We ran DFT (LDA) on rock-salt BaSe in Fm-3m and found that its Poisson's ratio (Hill average) is 0.269, its longitudinal speed of sound in a polycrystal is 3.814 km/s, its transverse speed of sound in a polycrystal is 2.144 km/s and its elastic Debye temperature is 218.9 K.
When 2H-SiC in P63mc (+1% biaxial strain in the (10-10) plane) is calculated with GFN1-xTB (tight binding), the energy relative to the unstrained cell is 3.178 meV/atom and the mean in-plane stress, positive in tension is 4.474 GPa.
When rhombohedral NaNCO in R3m, rhombohedral (-1% (11-20) biaxial strain) is calculated with LAK, the theoretical band gap is 4.68 eV.
We ran DFT (PBEsol) on AgCuIn in F-43m and found that its density of states within about 0.2 eV of the Fermi level is 0.376 states/eV per atom, its mean Fermi velocity is 11.79 10⁵ m/s, its shear modulus (Hill average) is 14.74 GPa, its Young's modulus (Hill average) is 41.85 GPa, its elastic constant C11 is 107.5 GPa and its elastic constant C12 is 77.26 GPa.